β-yttrium(III) fluoride was studied in DFT (r2SCAN), where its D_calc equals 5.06 g/cm^3, its energy above the convex hull of competing phases equals -1051 meV per atom and its cohesive energy equals 6.18 eV per atom. When it is measured, the density is 5.069 g/cm³ and the cohesive energy is 6.14 eV per atom (heats of formation). Within DFT (r2SCAN), the (10-10) surface of Cu2Al3 in P-3m1 is found to have an E_surf of 1.2 J m-2. Ag2MgF4 (silver magnesium fluoride) in I4/mmm was studied in DFT (r2SCAN), where its highest hole effective mass in any crystal direction equals 28.61 m₀, its splitting between the top two valence bands at the VBM equals 0.08 eV, its smallest vertical gap to the next band up among states near the conduction band edge equals 3.94 eV and its minimum energy spacing between the highest and second-highest valence bands near the band edge equals 0.02 eV. Within r2SCAN, a crystal of WS2 with tantalum doping of 10^20.5 per cm³, thermally annealed at 425 °C following 600 °C growth at anion share 0.3 under hydrogen at 10^−3.5 bar (remark: hydrogen from H2 or its compound with the anion, whichever gives it the lower chemical potential) is found to have a decimal logarithm of the hole number density per cubic centimetre of 20.50 and a solute supersaturation Δμ of 0.0355 eV. Within DFT (r2SCAN), the (11-20) surface of LiSrPd in P63/mmc is found to have an E_surf of 0.5 J m-2. Within r2SCAN+rVV10, vanadyl arsenate in P4/n is found to have a net magnetic moment μ of 0.0 Bohr magnetons per atom. Within DFT (r2SCAN), KLiY2O4 (potassium lithium yttrium oxide) in P2/m is found to have a heat of formation of -3.0 eV per atom. Within effective-mass theory with HSE06 parameters and dopant level, Ga-doped Si (3×10¹³ cm⁻³) under +0.3% strain (remark: the next with an even envelope) is found to have an energy gap to the next level of 21.7 meV.